| crystal | symmetry | system | theory | remark | result |
|---|---|---|---|---|---|
| CsRbHgSn | Amm2 | neutral Hg vacancy, 32-atom cell | LDA | - | highest spin magnetic moment among all atomic sites 0.000 Bohr magnetons |
| Sc4AsSb2Bi | P2/m | neutral Sb vacancy (site 2 of 2), 32-atom cell, from the pure elements | PBEsol | - | formation energy E_f 2.88 eV |
| tetragonal ordered BeGe₀.₅Si₀.₅As₂ | I-4, No. 82 | - | SCAN | - | average volume per atom 19.3 A^3/atom |
| monoclinic CuAgSnS₂Se | P2₁, No. 4 | - | LDA | doubtful: it includes the strain energy of another functional's geometry | alloy formation enthalpy from the Cmc21 parent compounds Ag₂SnS₂Se and Cu₂SnS₂Se -1.819 meV per atom |
| UO2Br | Cmcm | sheet, 2 layers | HSE06+D3(BJ) | - | electron affinity (EA) 5.38 eV |
| samarium vanadate (SmVO₄) | - | (101) film, about 9 Å thick, with sulfur in place of the outermost oxygen | PBEsol | - | mean NN distance 1.843 Å; vertical height h between the lowest and highest atoms 9.509 Å; substituent–host NN distance in the slab 2.205 Å |
| Si4CGe3 | I-42m | (100) surface, 13.1 Å film | HSE06 | - | calculated E_gap 0.45 eV |
| Sr3Mn2FeO9 | P3m1 | Na substituting for Sr (site 2 of 3), 1 in 9 | r²SCAN | - | a-axis lattice constant 5.365 Å; unit-cell edge length c 6.571 Å; average of the 12 shortest interatomic distances from the doping site 2.704 Å; lattice volume change on a per-atom basis -1.109 % |
| tetragonal PtAgCuAl₉ | P4mm, No. 99 | neutral carbon at an interstitial site, calculated in a cell of 48 atoms | r²SCAN | - | displacement d_max of the most displaced host atom 0.082 Å |
| MgRuAs | P-62m | - | LDA | - | DOS within ~0.4 eV of EF 0.478 states/eV per atom |
| tetragonal Pt₃AuZn₄ | P4/mmm, No. 123 | - | r²SCAN | - | average volume per atom 14.5 A^3/atom |
| tetragonal CaIr₄Si₂(001) surface | P4₂/mnm, No. 136 | 7.6 Å thick | r²SCAN | - | DOS within ~0.2 eV of EF 0.740 states/eV per atom |